Computed values

When the complex formed by a native O interstitial and a S atom occupying an O lattice site (O_i–S_O) in monoclinic HfO2 is calculated with HSE06 (remark: S_O–O_i(+6) has rearranged away from the named sites; S_O–O_i(+6) may not be converged; S_O(+8) may not be converged), the binding energy (positive if they attract) (Fermi level at the host's own trapped hole's level) is 1.12 eV.